First-principles data

Y2CoZn [P4/mmm], neutral Y-on-Zn antisite, 32-atom cell; GGA-PBEsol; density of states N(E) averaged over approximately E_F ± 0.4 eV 0.797 states/eV per atom; spin polarization near the Fermi level -8.04 %; net spin magnetic moment per cell 3.968 μB; largest on-site spin moment 0.761 μB
SrNi2Ga9 [P6/mmm], Pb substituting for Ga (2-fold site), 1 in 18; HSE12s; density of states N(E) averaged over approximately E_F ± 0.4 eV 0.302 states/eV per atom
Fe3NiN [Pm-3m], Cu substituting for Ni, 1 in 8; GGA-PBEsol; density of states N(E) averaged over approximately E_F ± 0.4 eV 1.152 states/eV per atom; spin polarization near the Fermi level -36.23 %; net spin magnetic moment per cell 51.63 μB; largest on-site spin moment 1.860 μB
Sr2AuSb [P4/mmm], neutral Sr vacancy, 32-atom cell; GGA-PBEsol; density of states N(E) averaged over approximately E_F ± 0.4 eV 0.355 states/eV per atom